First-principles data

Formula, Case, Method, Remark, Total energy relative to the ferroelectric orthorhombic phase (Pca21) [meV per formula unit]
ZrO2 in the monoclinic P21/c phase with cation-site fractions of 6.25% Y and 3.12% Ge and a compensating O-site vacancy fraction of 1.56%, "zero stress, one Zr29Y2GeO63 special quasirandom structure (SQS)", r2SCAN meta-GGA, not checked against measurements, -36.5
non-polar orthorhombic (Pbcn) Hf0.5Zr0.5O2 with Sc on 12.5% of the cation sites and Nb on 12.5% of the cation sites, "stress-free, one quasi-random Hf12Zr12Sc4Nb4O64 cell", DFT (PBEsol), not checked against measurements, 56.2
monoclinic (P21/c) ZrO2 with Ga on 6.25% of the cation sites and Nb on 6.25% of the cation sites, "stress-free, one quasi-random Zr28Ga2Nb2O64 cell", DFT-LDA, not checked against measurements, -35.7
tetragonal (P42/nmc) Hf0.5Zr0.5O2 with Fe on 6.25% of the cation sites and compensating vacancies on 1.56% of the O sites, "stress-free, one quasi-random Hf15Zr15Fe2O63 cell", HSE06 on r2SCAN+rVV10 geometries, the same calculation in r2SCAN+rVV10 missed its lab check, 28.8
monoclinic (P21/c) Hf0.5Zr0.5O2 with La on 18.8% of the cation sites and compensating vacancies on 4.69% of the O sites, "stress-free, one quasi-random Hf13Zr13La6O61 cell", DFT (PBEsol), not checked against measurements; the polar phase is strongly distorted, 13.2
"antipolar orthorhombic Hf0.5Zr0.5O2 (Pbca) with 6.25 cat.% La, 6.25 cat.% Sc and charge-compensating oxygen vacancies (3.12% of O sites)", "zero stress, one Hf14Zr14La2Sc2O62 special quasirandom structure (SQS)", r2SCAN+rVV10, not checked against measurements; the polar phase is strongly distorted, -7.8
"tetragonal (P42/nmc) ZrO2 with Al on 12.5% of the cation sites, Si on 6.25% of the cation sites and compensating vacancies on 3.12% of the O sites", "stress-free, one quasi-random Zr26Al4Si2O62 cell", HSE06 on r2SCAN+rVV10 geometries, the same calculation in r2SCAN+rVV10 missed its lab check; the polar phase is strongly distorted, -120.6
t-Hf0.5Zr0.5O2:Er (P42/nmc) with 6.25% Er on the cation sublattice and 1.56% charge-compensating V_O on the O sublattice, "zero stress, one Hf15Zr15Er2O63 special quasirandom structure (SQS)", r2SCAN meta-GGA, the same calculation in r2SCAN+rVV10 missed its lab check, 25.6
AFE Pbca HfO2 containing substitutional N (6.25% of anion sites) and compensating O vacancies (3.12% of O sites), "relaxed lattice, Hf32O58N4 simulation cell", DFT-LDA, not checked against measurements, -0.5
Hf0.5Zr0.5O2 in the monoclinic P21/c phase with cation-site fractions of 6.25% Al and 6.25% Ga and a compensating O-site vacancy fraction of 3.12%, "zero stress, one Hf14Zr14Al2Ga2O62 special quasirandom structure (SQS)", r2SCAN+rVV10, not checked against measurements; the polar phase is strongly distorted, -39.1
"antipolar orthorhombic (Pbca) Hf0.5Zr0.5O2 with La on 3.12% of the cation sites, Al on 3.12% of the cation sites and compensating vacancies on 1.56% of the O sites", "stress-free, one quasi-random Hf15Zr15LaAlO63 cell", r2SCAN meta-GGA, not checked against measurements, -14.2
tetragonal P42/nmc HfO2 with V substituting 3.12% of the cation sites and N substituting 1.56% of the anion sites, "zero stress, one Hf31VO63N special quasirandom structure (SQS)", HSE06 on r2SCAN+rVV10 geometries, "the same calculation in r2SCAN+rVV10 missed its lab check; the tetragonal cell is distorted, and is tetragonal only on average", 50.8
Ca-doped monoclinic HfO2 (P21/c) with Ca on 3.12% of cation sites and charge-compensating vacancies on 1.56% of O sites, "zero stress, one Hf31CaO63 special quasirandom structure (SQS)", DFT (PBEsol), not checked against measurements, -54.5
P42/nmc tetragonal HfO2 containing 3.12% lutetium and 3.12% niobium on the metal sites, "zero stress, one Hf30LuNbO64 special quasirandom structure (SQS)", DFT-LDA, the same calculation in r2SCAN+rVV10 missed its lab check, 60.9
"antipolar orthorhombic (Pbca) HfO2 with Y on 6.25% of cation sites, compensating vacancies on 1.56% and uncompensated vacancies on 1.56% of O sites", "zero stress, one Hf30Y2O62 special quasirandom structure (SQS)", DFT (PBEsol), not checked against measurements, -6.4
"(Y,Nb)-codoped HfO2 in the non-polar Pbcn phase, with Y on 3.12% and Nb on 3.12% of cation sites", "zero stress, one Hf30YNbO64 special quasirandom structure (SQS)", HSE06 on r2SCAN+rVV10 geometries, not checked against measurements, -6.0